Simulation summary

- C₁₆H₁₁ClO [P1, triclinic], +0.5% biaxial strain in the (001) plane: HSE06+D3(BJ) theoretical smallest direct gap 3.060 eV, harmonic average of the effective mass of holes over crystal directions 2.662 m_0
- W2AlInO8 [Cm]: DFT-HSE06 theoretical smallest direct gap 2.203 eV
- SnSi₂ [Pmna, orthorhombic], +1% uniaxial strain along [010]: DFT-PBEsol V/N 24 Å³/atom
- Zr5Ru4Co [P4/mmm], at 12 GPa: DFT-PBEsol (remark: doubtful) D(E) averaged from about 0.2 eV below to about 0.2 eV above EF 0.439 states/eV per atom